DFT results

monoclinic Hf2Na2O5 [C2/m, monoclinic], +1.5% uniaxial strain along [100] by DD-PBE0 -> calculated band gap 6.67 eV
orthorhombic AuInNiPd [Pmmm, orthorhombic] by PBEsol -> energy of formation -0.27 eV per atom
orthorhombic AsRhSe [Pca2_1, orthorhombic], on the lattice of RhAsS by AM05 -> calculated smallest direct gap 1.564 eV
orthorhombic B3CMo6 [Amm2, orthorhombic], -0.5% biaxial strain in the (001) plane by PBEsol -> volume 11.0 Å³ per atom
NaInF2Cl2 [P4/mmm] by PET-MAD-S 1.6 (machine-learned potential) -> volume 22.9 Å³ per atom
trigonal AlBN2 [P3m1, trigonal] by PBEsol (remark: without LO-TO splitting) -> top optical phonon 1020 cm⁻¹
monoclinic AlCu3Y2 [Cm, monoclinic] by r²SCAN -> density 5.931 g/cm³, mean distance to the nearest neighbour 2.639 Å, lattice constant a 9.760 Å, lattice constant b 4.325 Å, lattice constant c 6.949 Å, β of the conventional cell 131.0 °
rhombohedral BaCu2In [R-3m, rhombohedral] by LDA -> energy of formation -0.11 eV per atom